[MACE-MPA-0+D3(BJ) (machine-learned potential)] Ca4BiTe2Br (No. 139), Se substitutional on Te, 1 in 10: substitutional energy = -0.76 eV
[MACE-MPA-0 (machine-learned potential)] Mn5Fe (No. 65): K0 = 152 GPa
[SevenNet-0 (machine-learned potential)] BiSO3F (No. 11): frequency of the lowest Γ-point optical mode (negative values denote imaginary frequencies) = 40.84 1/cm
[vdW-DF-C09] KNa2YBrCl5 (No. 1) (remark: doubtful): average electron effective mass = 4.55 m0
[HSE06] InGa5Sb6 (No. 146), neutral Sb self-interstitial, 24-atom cell, from the pure elements (remark: doubtful: it includes the strain energy of another functional's geometry): ΔEf = 3.41 eV
[HSE06] PtPdAgB (R3m), (11-20) surface, 7.7 Å film: near-Fermi-level density of states (DOS, window half-width ≈ 0.2 eV) = 0.201 states/eV per atom
[PBEsol] ordered Hf0.25Zr0.75IrSb (No. 111): polycrystalline shear wave velocity = 2.389 km/s, elastic Debye temperature θD = 287.6 K
[PBEsol] V3Co (No. 223), Nb substitutional on vanadium, 1 in 24: substitutional energy = 0.52 eV
[r2SCAN] Hf4Zr2C5 (No. 166): near-Fermi-level density of states (DOS, window half-width ≈ 0.4 eV) = 0.359 states/eV per atom
[PBEsol] ordered Cu4Si0.5Ge0.5 (No. 83): near-Fermi-level density of states (DOS, window half-width ≈ 0.4 eV) = 0.263 states/eV per atom, maximum zone-centre vibrational frequency of the computational cell = 283.3 1/cm, energy relative to the composition-weighted average of Cu4Ge and Cu4Si in their C2/m forms = 0.859 meV/atom
[HISS] Rb2AgBiCl6 (No. 87): computed lowest direct band-gap energy E_dir = 4.536 eV
[HSE06] ordered Zr0.5Ti0.5PdCuIn (No. 115), Sc substitutional on Zr, 1 in 4: near-Fermi-level density of states (DOS, window half-width ≈ 0.4 eV) = 0.374 states/eV per atom